Simulation summary

HISS gives an undercoordinated Si site (three C neighbors, one dangling bond) to which Cl has been added near the boundary between Al2O3 and 4H-SiC(0001) (at a depth of 0.9 Å in 4H-SiC, measured from interface 1 between its Si face (0001) and Al2O3) (remark: one site in one model; shallow levels aren't counted; a lower structure may be missing) a stable charge state q for all Fermi levels in the 4H-SiC gap of 0.00 e. TASK predicts that C on Si's site near the interface of nitrided SiO2 on the polar faces of 4H-SiC (5.8 Å into 4H-SiC from interface 1, Si face (0001) of 4H-SiC against nitrided SiO2) (remark: one site in one model; shallow levels aren't counted) has a stable charge state q for all Fermi levels in the 4H-SiC gap of 0.00 e.